Computed values

RPBE predicts that silver at the coincidence-lattice interface of rhodium (111) with the (0001) face of β-phase Si<sub>3</sub>N<sub>4</sub> (one solute atom per 1.56 nm², with Si<sub>3</sub>N<sub>4</sub> strained 2% and 2% to fit a 25:3 surface-cell match at 30° rotation) (remark: not checked against measurements; an idealized interface, with no sites tried inside the Si3N4) has a min E<sub>seg</sub> vs. substitutional solute in bulk Rh (E<sub>seg</sub> < 0: segregation favored) of -0.92 eV.
DFT (r2SCAN) gives B on Be's site next to interstitial H in wurtzite BeO in P63mc (charge -2) a Bader atomic charge at a single Be site (distance to defect centre: 2.6 Å) of 1.72 e, a q<sub>Bader</sub>(Be) averaged over 2 atoms 2.7 Å from the defect center of 1.72 e, a Bader atomic charge at a single O site (distance to defect centre: 2.8 Å) of -1.72 e, a q<sub>Bader</sub>(Be) averaged over 2 atoms 2.8 Å from the defect center of 1.72 e, a Bader atomic charge at a single Be site (distance to defect centre: 3.0 Å) of 1.72 e and a Bader atomic charge at a single O site (distance to defect centre: 3.1 Å) of -1.73 e.
DFT (r2SCAN) predicts that an extra Zn atom in amorphous Ta2N (relaxed from the largest voids, mean over sites) (remark: not checked against measurements; a learned potential made the glass; the glass settled further at some sites) has a solution energy relative to bulk Zn of 0.20 eV.
hybrid DFT (HSE06) gives an interstitial F atom paired with S on a lattice site in Ge (most favourable atomic arrangement for each defect charge) a lowest of the three principal elastic dipole components, charge +1, Fermi level pinned to the VBM (positive = lattice dilation) of 4.1 eV, an intermediate principal component of the defect elastic dipole in charge state +1, Fermi energy at the valence-band maximum, positive for a defect that expands the host of 4.1 eV and a largest principal value of the elastic dipole tensor in charge state +1 with the Fermi level at the VBM (positive for lattice expansion) of 8.3 eV.
hybrid DFT (HSE06) predicts that a substitutional N impurity at the O site paired with a substitutional B impurity at the Si site in quartz (SiO<sub>2</sub>) in P3<sub>2</sub>21, no. 154 (most favourable atomic arrangement for each defect charge) (remark: not checked against measurements) has a ΔV<sub>rel</sub> (q = +1, E<sub>F</sub> = E<sub>V</sub>) of -31.6 Å^3 and a relaxation volume at charge +1, Fermi level at the bottom of the conduction band of -14.8 Å^3.
hybrid DFT (HSE06) predicts that Al on Ge's site next to Al on Ge's site in alpha-quartz GeO2 in P3121 (in its lowest form at each charge) (remark: the supercell may bias an open shell's anisotropy; not checked against measurements) has a change in defect formation energy at -1.5% volumetric strain under hydrostatic deformation, charge state -1, Fermi level at the VBM of 38 meV, a change in defect formation energy at +1.5% volumetric strain under hydrostatic deformation, charge state -1, Fermi level at the VBM of -42 meV, a ΔE<sub>form</sub> (-2% biaxial strain, (001) plane, q = -1, E<sub>F</sub> at VBM) of 82 meV, a ΔE<sub>form</sub> (+2% biaxial strain, (001) plane, q = -1, E<sub>F</sub> at VBM) of -125 meV, a formation energy at -1% strain under [100] uniaxial stress relative to the unstrained crystal, charge state -1, energetically most favourable orientation, Fermi level at the valence band maximum of 14 meV and a formation energy at +1% strain under [100] uniaxial stress relative to the unstrained crystal, charge state -1, energetically most favourable orientation, Fermi level at the valence band maximum of -31 meV.
HISS gives an Al vacancy near the interface of SiO<sub>2</sub> on polar Al<sub>0.25</sub>Ga<sub>0.75</sub>N surfaces (at 5.8 Å into Al<sub>0.25</sub>Ga<sub>0.75</sub>N off interface 1, the Al<sub>0.25</sub>Ga<sub>0.75</sub>N (0001) metal-polar face bordering SiO<sub>2</sub>, with bonds to 4 N) (remark: one site in one model; a broken-symmetry spin state; the same calculation in HSE06 missed its lab check) an effective Hubbard correlation energy U of the defect at charge 0 of 0.46 eV.
BEEF-vdW on rev-vdW-DF2 geometries predicts that an ordered monolayer of the carboxylic acid C13H10O2 (R-COOH → RCOO* + ½ H2, R = biphenyl-4-yl) on adsorbate-free Ag(111) surface (packing density 4.63 molecules/nm², 2 per supercell) (remark: not checked against measurements) has a SAM formation energy per molecule vs the unfunctionalized surface and gas-phase precursor (negative if exothermic) of -0.65 eV and a work function of the bare surface of 4.63 eV.
PBEsol ΔSCF on r2SCAN+rVV10 geometries gives a surface Ir atom (bonded to 9 Ir, and to I of the adsorbate; 1.2 Å below the adsorbate-free surface's top heavy atom; one of 3 alike) beside intact adsorbed TiI4 on 0.25 ML O(fcc)/Ir(111)-(2×2) (θ = 0.98 nm⁻²) (remark: its lab check passed, but had no case like this; at best metastable, as a reacted form is lower; a bond of the surface opens) an Ir 4f7/2 binding energy (referenced to the Fermi level, calibrated to one measured line) of 60.29 eV and an E<sub>B</sub>(Ir 4f7/2) − E<sub>B</sub>(substrate Ir 4f7/2) of -0.51 eV.
r2SCAN+rVV10 gives the reaction N-H* + SiH2(NMe2)2 → N-SiH2(NMe2)* + HNMe2 (first ligand exchange) on β-Si<sub>3</sub>N<sub>4</sub>(0001) functionalized with 6.0 NH<sub>2</sub> and 6.0 NH per square nanometer (1.50 nm² surface cell) a newly formed Si–N bond distance in the final state of 1.71 Å.
TASK gives O interstitial near the amorphous HfO<sub>2</sub>/amorphous InGa<sub>3</sub>Zn<sub>2</sub>O<sub>8</sub> interface (2.5 Å deep in amorphous HfO<sub>2</sub> measured from interface 1, +2 state with 2 Hf and 1 O neighbours, -2 state with 3 Hf and 1 Zn neighbours) (remark: one site in one model; a metastable level in HSE06; the defect moves or rebonds away from this site; the same calculation in HSE06 missed its lab check) a Fermi level above the amorphous InGa<sub>3</sub>Zn<sub>2</sub>O<sub>8</sub> VBM at which charge states 0 and -1 have equal formation energy of 1.82 eV.
binary-encounter-Bethe (BEB) theory on G0W0 levels//ωB97X-D3(BJ) gives gaseous RuO3F2 (name: difluorotrioxoruthenium) (remark: not checked against measurements; spin-contaminated) a total electron-impact ionization cross section at 15 eV of 0.219 Å², a total electron-impact ionization cross section at 20 eV of 1.94 Å², a total electron-impact ionization cross section at 30 eV of 5.25 Å², a total electron-impact ionization cross section at 50 eV of 8.78 Å², a total electron-impact ionization cross section at 70 eV of 10.2 Å² and a total electron-impact ionization cross section at 100 eV of 10.8 Å².